Simulation summary

With PET-OMat-S (machine-learned potential), we obtain for NbVPd₈ (Cmmm) a formation energy from the elements of -0.2 eV per atom. With HSE06, we obtain for Sc₃W₂Se (Immm) a formation energy from the elements of 0.2 eV per atom. Calculations on YCuZn (C2/m) with r²SCAN yield a formation energy from the elements of -0.4 eV per atom. With LDA, we obtain for LiPdGa₂ (Fm3̄m) a formation energy from the elements of -0.6 eV per atom. Calculations on Sc₆InN₇ (Immm) with HSE06 yield a formation energy from the elements of -1.7 eV per atom. Calculations on Sc₃HfSn₂C₂ (P3m1) with r²SCAN yield a formation energy from the elements of -0.9 eV per atom. Calculations on BaPtSe (P6₃/mmc) with HSE06 (remark: doubtful: it includes the strain energy of another functional's geometry) yield a formation energy from the elements of -1.4 eV per atom. Calculations on LaAgGa2Al (I-4m2) with LDA yield a formation energy from the elements of -0.6 eV per atom. Calculations on LaAu₄ (I4/mmm) with vdW-DF-C09 yield a formation energy from the elements of -0.5 eV per atom. Calculations on Cd2Pb2SSe2Te (Amm2) with PET-OMat-S (machine-learned potential) yield a formation energy from the elements of -0.4 eV per atom. With r²SCAN, we obtain for Ti₃Pt₃Ge₂Sn (I4̄m2) a formation energy from the elements of -1.0 eV per atom. As measured, Cu3Al (phase not stated) has a formation enthalpy of -16.8 kcal/mol (298 K). With r²SCAN, we obtain for β1-Cu3Al (Fm-3m) a formation energy from the elements of -0.2 eV per atom.